{"compound": "LiScF₄ (lithium scandium tetrafluoride)", "space_group": "I4₁/a, No. 88", "system": "(001) facet, 10.0-Å-thick slab", "method": "DFT-HSE06", "mean distance to the nearest neighbour [Å]": 1.918, "distance between the film's outermost nuclei [Å]": 9.426, "shortest distance between two atoms [Å]": 1.872}
{"compound": "ordered PtS₀.₇₅Se₁.₂₅", "space_group": "Pm, No. 6", "system": "isolated sheet, 1 monolayer", "method": "HSE06+D3", "mean distance to the nearest neighbour [Å]": 2.421, "height between the outermost atoms [Å]": 2.810, "lattice constant a [Å]": 3.609, "lattice constant b [Å]": 12.51}
{"compound": "FeWBaP₂", "space_group": "I4̄m2, No. 119", "system": "(100) facet, 3.8-Å-thick slab", "method": "DFT-PBEsol", "mean distance to the nearest neighbour [Å]": 2.462, "distance between the film's outermost nuclei [Å]": 2.858, "shortest distance between two atoms [Å]": 2.272}
{"compound": "VPdAu", "space_group": "I4mm", "system": "(100) surface, 11.0 Å film", "method": "DFT-r2SCAN", "mean distance to the nearest neighbour [Å]": 2.550, "distance between the film's outermost nuclei [Å]": 9.776, "shortest distance between two atoms [Å]": 2.256}
{"compound": "Ca3Rh", "space_group": "Pnma", "system": "(010) surface, 9.3 Å film", "method": "DFT-r2SCAN", "mean distance to the nearest neighbour [Å]": 2.896, "distance between the film's outermost nuclei [Å]": 8.028, "shortest distance between two atoms [Å]": 2.878}
{"compound": "BaPdS2", "system": "(110) film, about 11 Å thick, with Ca for the outermost Ba", "method": "DFT-PBEsol", "mean distance to the nearest neighbour [Å]": 2.489, "height between the outermost atoms [Å]": 9.299, "distance from a replaced site to the nearest atom of the rest of the film [Å]": 2.736}
{"compound": "WSTe", "space_group": "Imm2, No. 44", "system": "isolated sheet, 1 monolayer", "method": "r2SCAN+D3(BJ)", "mean distance to the nearest neighbour [Å]": 2.506, "height between the outermost atoms [Å]": 3.691, "lattice constant a [Å]": 3.354, "lattice constant b [Å]": 5.769}
{"compound": "AlPt₄Sc₂Ge", "space_group": "Amm2, No. 38", "system": "(010) facet, 3.5-Å-thick slab", "method": "DFT-r2SCAN", "mean distance to the nearest neighbour [Å]": 2.498, "distance between the film's outermost nuclei [Å]": 3.279, "shortest distance between two atoms [Å]": 2.467}
{"compound": "Ni₂PtCo₂", "system": "(001) slab, film thickness ca. 8 Å, Miller indices {110} in the underlying tetragonal lattice, Fe substitution at the outermost Co positions", "method": "DFT-PBEsol", "mean distance to the nearest neighbour [Å]": 2.416, "height between the outermost atoms [Å]": 7.017, "distance from a replaced site to the nearest atom of the rest of the film [Å]": 2.368}
{"compound": "Y₃PSb₂", "space_group": "I4/mmm, No. 139", "system": "(100) facet, 6.3-Å-thick slab", "method": "DFT-r2SCAN", "mean distance to the nearest neighbour [Å]": 2.891, "distance between the film's outermost nuclei [Å]": 4.693, "shortest distance between two atoms [Å]": 2.757}
{"compound": "Ni5As2", "space_group": "Ibam", "system": "(110) surface, 10.3 Å film", "method": "DFT-r2SCAN", "mean distance to the nearest neighbour [Å]": 2.346, "distance between the film's outermost nuclei [Å]": 9.117, "shortest distance between two atoms [Å]": 2.301}
{"compound": "NbWMo3", "space_group": "I4mm", "system": "(110) surface, 8.9 Å film", "method": "DFT-r2SCAN", "mean distance to the nearest neighbour [Å]": 2.652, "distance between the film's outermost nuclei [Å]": 6.814, "shortest distance between two atoms [Å]": 2.619}
{"compound": "Cu₃VO₆", "space_group": "Cmc2₁, No. 36", "system": "(100) facet, 7.9-Å-thick slab", "method": "DFT-r2SCAN", "mean distance to the nearest neighbour [Å]": 1.787, "distance between the film's outermost nuclei [Å]": 6.493, "shortest distance between two atoms [Å]": 1.682}
{"compound": "AlPd₅Mg₂", "space_group": "Pbam, No. 55", "system": "(100) facet, 5.4-Å-thick slab", "method": "DFT-r2SCAN", "mean distance to the nearest neighbour [Å]": 2.547, "distance between the film's outermost nuclei [Å]": 4.453, "shortest distance between two atoms [Å]": 2.481}
{"compound": "Zn₃Pt", "space_group": "Pmmn, No. 59", "system": "(100) facet, 4.4-Å-thick slab", "method": "DFT-r2SCAN", "mean distance to the nearest neighbour [Å]": 2.562, "distance between the film's outermost nuclei [Å]": 2.462, "shortest distance between two atoms [Å]": 2.528}
{"compound": "NiSe (nickel(II) selenide)", "space_group": "P3̄m1, No. 164", "system": "isolated sheet, 4 layers thick", "method": "r2SCAN+rVV10", "mean distance to the nearest neighbour [Å]": 2.304, "height between the outermost atoms [Å]": 21.68, "mean spacing of the layers [Å]": 6.169}
{"compound": "Tl₂MgSiTe₄", "space_group": "I4̄2m, No. 121", "system": "(100) facet, 12.5-Å-thick slab", "method": "DFT-HSE06", "mean distance to the nearest neighbour [Å]": 2.798, "distance between the film's outermost nuclei [Å]": 11.37, "shortest distance between two atoms [Å]": 2.507}
{"compound": "NiAs-type NbS", "space_group": "P63/mmc", "system": "(11-20) surface, 6.5 Å film", "method": "DFT-r2SCAN", "mean distance to the nearest neighbour [Å]": 2.424, "distance between the film's outermost nuclei [Å]": 5.423, "shortest distance between two atoms [Å]": 2.346}
{"compound": "Ni2CuIn2", "space_group": "P3m1", "system": "(11-20) surface, 8.4 Å film", "method": "DFT-r2SCAN", "mean distance to the nearest neighbour [Å]": 2.491, "distance between the film's outermost nuclei [Å]": 6.989, "shortest distance between two atoms [Å]": 2.440}
{"compound": "MnOF₂", "space_group": "P2₁/c, No. 14", "system": "(010) facet, 4.9-Å-thick slab", "method": "DFT-r2SCAN", "mean distance to the nearest neighbour [Å]": 1.748, "distance between the film's outermost nuclei [Å]": 3.884, "shortest distance between two atoms [Å]": 1.312}
{"compound": "9R Li", "space_group": "R-3m", "system": "(0001) surface, 22.3 Å film", "method": "DFT-r2SCAN", "mean distance to the nearest neighbour [Å]": 3.022, "distance between the film's outermost nuclei [Å]": 19.99, "shortest distance between two atoms [Å]": 2.960}
{"compound": "Ta₂Se₃", "space_group": "P2₁/m, No. 11", "system": "(010) facet, 5.0-Å-thick slab", "method": "DFT-r2SCAN", "mean distance to the nearest neighbour [Å]": 2.524, "distance between the film's outermost nuclei [Å]": 4.334, "shortest distance between two atoms [Å]": 2.470}
{"compound": "Ba3CrN3", "space_group": "P63/m", "system": "(0001) surface, 5.4 Å film", "method": "DFT-r2SCAN", "mean distance to the nearest neighbour [Å]": 2.104, "distance between the film's outermost nuclei [Å]": 2.815, "shortest distance between two atoms [Å]": 1.711}
{"compound": "Sc3SiSe2", "space_group": "Immm", "system": "(001) surface, 11.5 Å film", "method": "DFT-r2SCAN", "mean distance to the nearest neighbour [Å]": 2.666, "distance between the film's outermost nuclei [Å]": 9.944, "shortest distance between two atoms [Å]": 2.561}